DFT-r2SCAN run on orthorhombic RbEuZrF₇ in Cmcm, #63 finished: magnetic polarization J = 0.45 T
DFT-r2SCAN run on tetragonal VMnIr₆ in P4/mmm, #123 finished: magnetic polarization J = 0.32 T, spin polarization at EF = 43 %
DFT-r2SCAN run on tetragonal V₃CrCo₁₂ in P4/mmm, #123 finished: magnetic polarization J = 0.43 T, spin polarization at EF = -93 %
DFT-r2SCAN run on triclinic Sr₃Ca₃Ru₄O₁₄ in P1, #1 finished: magnetic polarization J = 0.31 T, spin polarization at EF = -100 %